Simulation summary

r²SCAN with a full core hole run on amorphous InGaZnO4 of low density (4.75 g/cm³), O atom (neighbours Zn at 1.86 Å (which has 3 O), Zn at 1.93 Å (4 O), In at 2.05 Å (5 O)), defect-free, quenched sample 1, 1 eV broadening, energy scale calibrated to ZnO's measured peak (remark: such values missed their lab check; a learned potential made the glass) finished: oxygen K-edge XAS onset (0.25 Mb cross-section threshold) = 531.60 eV, center of gravity of the O K-edge absorption from 528 to 548 eV = 538.40 eV, energy of the 1st of 3 peaks in the oxygen K-edge X-ray absorption spectrum = 533.6 eV, absorption peak position E_peak at the O K edge (peak 2 of 3) = 536.1 eV, photon energy at the 3rd of 3 O K-edge absorption maxima = 542.7 eV